## amorphous InGaZnO4, O atom (of a hydroxyl; neighbours Zn at 1.93 Å (which has 4 O), In at 2.08 Å (6 O); H at 0.986 Å; 0.99 Å from the defect) at interstitial H (charge +1; as a hydroxyl; nearest metals Zn at 2.5 Å, In at 2.6 Å, Ga at 3.0 Å, In at 3.0 Å and In at 3.2 Å)
LAK on r2SCAN geometries results
remark: such values missed their lab check; a learned potential made the glass; includes a lasting rearrangement of the glass
quadrupole coupling C_Q of ¹⁷O: 6.51 MHz
field-gradient asymmetry η: 0.64